v2-sregTM predicts that AgW5 (space group Cmmm) has a mean density of states in a window of roughly ±0.2 eV centred on EF of 0.846 states/eV per atom.
HSE06 hybrid DFT predicts that IrNaS2 (space group R-3m) (keeping the AgIrS2 lattice) has a calculated energy band gap of 1.55 eV.